According to DFT-r2SCAN, Al$_2$O$_3$ (space group Pna2$_1$, #33) (remark: signs depend on the cell's orientation) has a linear electrooptic coefficient r33 (electronic only) of 0.08 pm/V, a linear electrooptic coefficient r23 (electronic only) of -0.05 pm/V, a linear electrooptic coefficient r13 (electronic only) of -0.04 pm/V, a linear electrooptic coefficient r51 (electronic only) of -0.04 pm/V and a linear electrooptic coefficient r42 (electronic only) of -0.05 pm/V.

At the r2SCAN and r2SCAN+rVV10 level, Al$_2$TeSe$_2$ (space group I4$_1$md, #109) (remark: signs depend on the cell's orientation) shows a linear electrooptic coefficient r33 (electronic only) of -0.57 pm/V, a linear electrooptic coefficient r51 (electronic only) of 0.09 pm/V and a linear electrooptic coefficient r13 (electronic only) of 0.09 pm/V.

According to r2SCAN and r2SCAN+rVV10, TmCsSiS4 (space group P2_12_12_1) (remark: signs depend on the cell's orientation) has a linear electrooptic coefficient r52 (electronic only) of 0.15 pm/V, a linear electrooptic coefficient r63 (electronic only) of 0.13 pm/V and a linear electrooptic coefficient r41 (electronic only) of 0.16 pm/V.

At the DFT-r2SCAN level, Li$_4$Ga$_3$Si$_3$O$_{12}$Br (space group P$\bar{4}$3n, #218) (remark: signs depend on the cell's orientation) shows a linear electrooptic coefficient r41 (electronic only) of -0.44 pm/V.

According to r2SCAN and r2SCAN+rVV10, ordered Mg$_{0.5}$Zn$_{0.5}$Te (space group I$\bar{4}$2d, #122) (remark: signs depend on the cell's orientation) has a linear electrooptic coefficient r41 (electronic only) of -2.64 pm/V and a linear electrooptic coefficient r63 (electronic only) of -2.67 pm/V.

According to DFT-r2SCAN, Zn$_3$SeS$_2$ (space group Cc, #9) (remark: signs depend on the cell's orientation) has a linear electrooptic coefficient r33 (electronic only) of 1.85 pm/V, a linear electrooptic coefficient r11 (electronic only) of -1.30 pm/V, a linear electrooptic coefficient r62 (electronic only) of 1.30 pm/V, a linear electrooptic coefficient r21 (electronic only) of 1.30 pm/V, a linear electrooptic coefficient r42 (electronic only) of -0.93 pm/V and a linear electrooptic coefficient r51 (electronic only) of -0.92 pm/V.

At the DFT-r2SCAN level, ordered Ge$_{0.1875}$Si$_{0.8125}$ (space group P1, #1) (remark: signs depend on the cell's orientation) shows a linear electrooptic coefficient r33 (electronic only) of 0.02 pm/V, a linear electrooptic coefficient r22 (electronic only) of 0.01 pm/V, a linear electrooptic coefficient r11 (electronic only) of 0.00 pm/V, a linear electrooptic coefficient r43 (electronic only) of 0.01 pm/V, a linear electrooptic coefficient r32 (electronic only) of 0.01 pm/V and a linear electrooptic coefficient r13 (electronic only) of 0.00 pm/V.

According to DFT-r2SCAN, PrP$_3$O$_9$ (space group C222$_1$, #20) (remark: signs depend on the cell's orientation) has a linear electrooptic coefficient r63 (electronic only) of -0.22 pm/V, a linear electrooptic coefficient r41 (electronic only) of -0.23 pm/V and a linear electrooptic coefficient r52 (electronic only) of -0.23 pm/V.

At the DFT-r2SCAN level, ZnO (space group P6$_3$mc, #186) (remark: signs depend on the cell's orientation) shows a linear electrooptic coefficient r33 (electronic only) of 4.80 pm/V, a linear electrooptic coefficient r13 (electronic only) of -2.24 pm/V and a linear electrooptic coefficient r51 (electronic only) of -2.24 pm/V.

According to DFT-r2SCAN, MgHfWO$_6$ (space group P4$_2$nm, #102) (remark: signs depend on the cell's orientation) has a linear electrooptic coefficient r33 (electronic only) of -0.44 pm/V, a linear electrooptic coefficient r13 (electronic only) of -0.06 pm/V and a linear electrooptic coefficient r51 (electronic only) of -0.06 pm/V.

At the DFT-r2SCAN level, CaGa2As2O7 (space group R32) (remark: signs depend on the cell's orientation) shows a linear electrooptic coefficient r11 (electronic only) of -0.87 pm/V and a linear electrooptic coefficient r41 (electronic only) of 0.00 pm/V.

At the DFT-r2SCAN level, CdZn4O5 (space group I-4m2) (remark: signs depend on the cell's orientation) shows a linear electrooptic coefficient r13 (electronic only) of -6.74 pm/V and a linear electrooptic coefficient r51 (electronic only) of -6.66 pm/V.

At the r2SCAN and r2SCAN+rVV10 level, AgInGeSe$_4$ (space group I$\bar{4}$, #82) (remark: signs depend on the cell's orientation) shows a linear electrooptic coefficient r41 (electronic only) of -3.94 pm/V, a linear electrooptic coefficient r63 (electronic only) of -3.93 pm/V, a linear electrooptic coefficient r51 (electronic only) of 2.53 pm/V and a linear electrooptic coefficient r13 (electronic only) of 2.53 pm/V.

At the r2SCAN and r2SCAN+rVV10 level, AuAl$_5$Te$_8$ (space group P$\bar{4}$2m, #111) (remark: signs depend on the cell's orientation) shows a linear electrooptic coefficient r63 (electronic only) of 2.60 pm/V and a linear electrooptic coefficient r41 (electronic only) of 2.49 pm/V.

According to DFT-r2SCAN, MgZn2O3 (space group Cc) (remark: signs depend on the cell's orientation) has a linear electrooptic coefficient r33 (electronic only) of -1.91 pm/V, a linear electrooptic coefficient r11 (electronic only) of 1.25 pm/V, a linear electrooptic coefficient r62 (electronic only) of -1.28 pm/V, a linear electrooptic coefficient r21 (electronic only) of -1.29 pm/V, a linear electrooptic coefficient r13 (electronic only) of 0.91 pm/V and a linear electrooptic coefficient r51 (electronic only) of 0.91 pm/V.

At the DFT-r2SCAN level, Li$_2$TeO$_4$ (space group P4$_1$22, #91) (remark: signs depend on the cell's orientation) shows a linear electrooptic coefficient r41 (electronic only) of 0.00 pm/V.

At the DFT-r2SCAN level, mullite-type Al$_5$O$_6$(BO$_3$) (remark: signs depend on the cell's orientation) shows a linear electrooptic coefficient r23 (electronic only) of -0.14 pm/V, a linear electrooptic coefficient r13 (electronic only) of 0.17 pm/V, a linear electrooptic coefficient r51 (electronic only) of 0.17 pm/V, a linear electrooptic coefficient r42 (electronic only) of -0.14 pm/V and a linear electrooptic coefficient r33 (electronic only) of 0.01 pm/V.

At the r2SCAN and r2SCAN+rVV10 level, NaSrP (space group P-62m) (remark: signs depend on the cell's orientation) shows a linear electrooptic coefficient r11 (electronic only) of -1.53 pm/V.

At the DFT-r2SCAN level, CaZn$_3$O$_4$ (space group Cm, #8) (remark: signs depend on the cell's orientation) shows a linear electrooptic coefficient r13 (electronic only) of -1.30 pm/V, a linear electrooptic coefficient r51 (electronic only) of -1.28 pm/V, a linear electrooptic coefficient r33 (electronic only) of 1.13 pm/V, a linear electrooptic coefficient r23 (electronic only) of -0.41 pm/V, a linear electrooptic coefficient r62 (electronic only) of 0.61 pm/V and a linear electrooptic coefficient r21 (electronic only) of 0.59 pm/V.

According to DFT-r2SCAN, ordered Cd$_{0.2}$Zn$_{0.8}$Se (space group I$\bar{4}$m2, #119) (remark: signs depend on the cell's orientation) has a linear electrooptic coefficient r51 (electronic only) of 2.46 pm/V and a linear electrooptic coefficient r13 (electronic only) of 2.48 pm/V.

According to DFT-r2SCAN, BiGeF$_5$ (space group P1, #1) (remark: signs depend on the cell's orientation) has a linear electrooptic coefficient r62 (electronic only) of -0.21 pm/V, a linear electrooptic coefficient r33 (electronic only) of 0.98 pm/V, a linear electrooptic coefficient r21 (electronic only) of -0.20 pm/V, a linear electrooptic coefficient r53 (electronic only) of -0.77 pm/V, a linear electrooptic coefficient r11 (electronic only) of 0.20 pm/V and a linear electrooptic coefficient r31 (electronic only) of -0.76 pm/V.

According to DFT-r2SCAN, CaMg$_2$WO$_6$ (space group R3, #146) (remark: signs depend on the cell's orientation) has a linear electrooptic coefficient r33 (electronic only) of -0.97 pm/V, a linear electrooptic coefficient r22 (electronic only) of 0.77 pm/V, a linear electrooptic coefficient r13 (electronic only) of -0.13 pm/V, a linear electrooptic coefficient r51 (electronic only) of -0.14 pm/V, a linear electrooptic coefficient r11 (electronic only) of -0.08 pm/V and a linear electrooptic coefficient r41 (electronic only) of 0.00 pm/V.

According to DFT-r2SCAN, WO2(SeO3) (space group Cc) (remark: signs depend on the cell's orientation) has a linear electrooptic coefficient r33 (electronic only) of -0.02 pm/V, a linear electrooptic coefficient r53 (electronic only) of 1.78 pm/V, a linear electrooptic coefficient r11 (electronic only) of 4.54 pm/V, a linear electrooptic coefficient r13 (electronic only) of 0.67 pm/V, a linear electrooptic coefficient r23 (electronic only) of 0.10 pm/V and a linear electrooptic coefficient r31 (electronic only) of 1.41 pm/V.

At the DFT-r2SCAN level, Cu$_2$MgSiSeS$_3$ (space group Cm, #8) (remark: signs depend on the cell's orientation) shows a linear electrooptic coefficient r42 (electronic only) of 0.19 pm/V, a linear electrooptic coefficient r51 (electronic only) of -0.21 pm/V, a linear electrooptic coefficient r33 (electronic only) of -0.34 pm/V, a linear electrooptic coefficient r13 (electronic only) of -0.23 pm/V, a linear electrooptic coefficient r53 (electronic only) of -0.11 pm/V and a linear electrooptic coefficient r23 (electronic only) of 0.20 pm/V.

At the DFT-r2SCAN level, Y$_2$VO$_4$(PO$_4$) (space group I$\bar{4}$m2, #119) (remark: signs depend on the cell's orientation) shows a linear electrooptic coefficient r13 (electronic only) of -0.41 pm/V and a linear electrooptic coefficient r51 (electronic only) of -0.34 pm/V.

According to DFT-r2SCAN, Zn$_2$SiS$_4$ (space group I$\bar{4}$2m, #121) (remark: signs depend on the cell's orientation) has a linear electrooptic coefficient r41 (electronic only) of -1.76 pm/V and a linear electrooptic coefficient r63 (electronic only) of -1.79 pm/V.

At the DFT-r2SCAN level, K$_3$B$_6$O$_{10}$Br (space group R3m, #160) (remark: signs depend on the cell's orientation) shows a linear electrooptic coefficient r22 (electronic only) of -0.69 pm/V, a linear electrooptic coefficient r51 (electronic only) of 0.01 pm/V, a linear electrooptic coefficient r13 (electronic only) of 0.01 pm/V and a linear electrooptic coefficient r33 (electronic only) of -0.34 pm/V.

According to r2SCAN and r2SCAN+rVV10, zinc-blende CdSe (space group F-43m) (remark: signs depend on the cell's orientation) has a linear electrooptic coefficient r41 (electronic only) of -3.27 pm/V.

According to DFT-r2SCAN, Zn$_2$GeSe$_4$ (space group I$\bar{4}$2m, #121) (remark: signs depend on the cell's orientation) has a linear electrooptic coefficient r41 (electronic only) of 3.71 pm/V and a linear electrooptic coefficient r63 (electronic only) of 3.91 pm/V.

According to DFT-r2SCAN, Cu$_2$CdSiSe$_4$ (space group I$\bar{4}$2m, #121) (remark: signs depend on the cell's orientation) has a linear electrooptic coefficient r41 (electronic only) of 2.16 pm/V and a linear electrooptic coefficient r63 (electronic only) of 2.21 pm/V.

According to DFT-r2SCAN, KZn2(BO3)Br2 (space group R32) (remark: signs depend on the cell's orientation) has a linear electrooptic coefficient r11 (electronic only) of 0.41 pm/V and a linear electrooptic coefficient r41 (electronic only) of 0.00 pm/V.

At the DFT-r2SCAN level, Li$_2$SrSnS$_4$ (space group I$\bar{4}$2m, #121) (remark: signs depend on the cell's orientation) shows a linear electrooptic coefficient r63 (electronic only) of 1.45 pm/V and a linear electrooptic coefficient r41 (electronic only) of 1.49 pm/V.